{"compound": "rhombohedral GaHO₂", "space_group": "R3m, no. 160", "method": "r2SCAN+rVV10", "polar well depth [meV/atom]": 10.5, "polarisation reversal barrier [meV/atom]": 10.5}
{"compound": "LiLaO(OH)2", "space_group": "P21/m", "method": "DFT-HSE06", "E_form [eV/atom]": -2.19}
{"compound": "orthorhombic AlInS₃", "space_group": "Cmc2₁, no. 36", "method": "r2SCAN+rVV10, averaged at 300 K", "direction-averaged hole mass [m_0]": 1.34}
{"compound": "CaHSeI", "space_group": "Ima2", "method": "G₀W₀@r2SCAN (with r2SCAN's spin-orbit coupling added)", "theoretical lowest direct G₀W₀ quasiparticle gap including SOC [eV]": 5.65, "theoretical direct QP gap minus fundamental QP gap (G_0W_0, SOC included) [eV]": 0.24}
{"compound": "rhombohedral CaCs₄F₆", "space_group": "R3̄c, no. 167", "method": "DFT-HSE06", "theoretical Eg (direct) [eV]": 7.49}
{"compound": "olivine-type AsLiMgO₄", "method": "r2SCAN+rVV10", "ρ [g/cm^3]": 3.79, "energy relative to the most stable decomposition products [meV/atom]": 4, "E_coh [eV/atom]": 4.78}
{"compound": "Sr2Ga2I", "space_group": "P63/mmc", "method": "r2SCAN+rVV10", "E_form [eV/atom]": -1.04}
{"compound": "MgRuGe", "space_group": "P4/nmm", "method": "DFT-PBEsol", "300 K nanowire resistivity for a square cross section 8 nm on a side [μΩ-cm]": 33.7}
{"compound": "triclinic Ni₁₁P₄", "space_group": "P1, no. 1", "method": "DFT-r2SCAN", "degree of current spin polarization (negative when minority-spin dominated) [%]": 0.0, "smallest principal plasma frequency [eV]": 1.88, "plasma frequency maximized over polarization directions [eV]": 3.52, "ρ × λ [10⁻¹⁶ Ω m²]": 17.0, "(ρλ)_min (best transport axis) [10⁻¹⁶ Ω m²]": 9.9, "resistivity × electron MFP, worst axis [10⁻¹⁶ Ω m²]": 31.4}
{"compound": "BaCdSi", "space_group": "P63/mmc", "method": "DFT-r2SCAN", "E_form [eV/atom]": -0.44}
{"compound": "orthorhombic S₃TaTl", "space_group": "Pnma, no. 62", "method": "vdW-DF3-opt2", "net magnetic moment μ [Bohr magnetons per atom]": 0.00}
{"compound": "tetragonal In₂Mg", "space_group": "I4/mmm, no. 139", "system": "wavelength: 633, thickness: 10", "method": "DFT-PBEsol", "colour coordinate b*": 0.00, "C* (CIE L*C*h)": 0.00, "integrated solar absorptance A_sol of an optically flat surface [%]": 10, "light transmittance τv of a layer of thickness 10 nm under daylight illumination [%]": 16, "hyperbolic bandwidth [eV]": 0.00, "polarised reflectance contrast ΔR at 633 nm [points]": 4}